Rh2NiInB (rhodium nickel indium boride) (P4/mmm, no. 123), neutral In vacancy, simulation box of 30 atoms by DFT-LDA → mean density of states in a window of roughly ±0.4 eV centred on EF 0.739 states/eV per atom
enargite Cu3AsS4, As-site Pt, site fraction 1/4 by r2SCAN meta-GGA → mean density of states in a window of roughly ±0.4 eV centred on EF 0.278 states/eV per atom
Zr3TiSeTe7 (P3m1, no. 156) by DFT-LDA → mean density of states in a window of roughly ±0.4 eV centred on EF 0.438 states/eV per atom
CuInSn (R-3m), neutral H interstitial, 24-atom cell by GGA-PBEsol → mean density of states in a window of roughly ±0.4 eV centred on EF 0.343 states/eV per atom
CrNbCN (R3m, no. 160), neutral Nb-on-Cr antisite defect, simulation box of 28 atoms by GGA-PBEsol → mean density of states in a window of roughly ±0.4 eV centred on EF 0.390 states/eV per atom, spin polarization P close to the Fermi level 3.88 %, net μ_spin per cell 8.944 μB, largest local magnetic moment (spin contribution) 1.515 μB
Nb4W2C5 (niobium tungsten carbide) (C2, no. 5), C-site Se (site 4 of 5), site fraction 1/15 by r2SCAN meta-GGA → mean density of states in a window of roughly ±0.4 eV centred on EF 0.406 states/eV per atom
Mg4Au3Ga intermetallic (P4/mmm, no. 123), neutral Ga vacancy, simulation box of 32 atoms by r2SCAN meta-GGA → mean density of states in a window of roughly ±0.4 eV centred on EF 0.256 states/eV per atom
Pd2Te3 (palladium telluride) (P-3m1, no. 164), neutral Te self-interstitial, simulation box of 30 atoms by TM → mean density of states in a window of roughly ±0.4 eV centred on EF 0.538 states/eV per atom
Sc3Ni4Ge2Si2 (Immm) by optB88-vdW → mean density of states in a window of roughly ±0.4 eV centred on EF 0.542 states/eV per atom
Cu4Pt4Au intermetallic (Imm2, no. 44) by BEEF-vdW → mean density of states in a window of roughly ±0.4 eV centred on EF 0.656 states/eV per atom
Sc2In3 intermetallic (P4/m, no. 83), neutral In vacancy (next to 8 In and 4 Sc), simulation box of 30 atoms by r2SCAN meta-GGA → mean density of states in a window of roughly ±0.4 eV centred on EF 0.624 states/eV per atom
VNbO4 (vanadium niobium oxide) (I-4m2, no. 119), O-site S (next to 1 Nb and 2 V), site fraction 1/20 by EV93 → mean density of states in a window of roughly ±0.4 eV centred on EF 0.426 states/eV per atom, spin polarization P close to the Fermi level 88.04 %, net μ_spin per cell 9.574 μB, largest local magnetic moment (spin contribution) 1.790 μB